When PtF6 + SiH2Cl2 → PtClF5 + SiH2ClF (gas-phase ligand exchange) is calculated with ωB97X-D3(BJ), the length of the reacting Pt–F bond in the first reactant is 1.82 Å, the Mayer bond order of the reacting Pt-F bond in the first reactant is 0.93, the Hirshfeld partial charge on the Pt atom of the first reactant is 1.05 e, the separation between the Si and Cl atoms of the second reactant's reacting bond is 2.04 Å, the Mayer bond order of the reacting Si-Cl bond in the second reactant is 1.18 and the q(Si) (Hirshfeld, second reactant) is 0.35 e.